We ran GFN1-xTB (tight binding) on Sn4GeSi3 [Pmm2] (+1.2% biaxial strain in the (010) plane) and found that its cell volume per atom is 27.8 Å3/atom.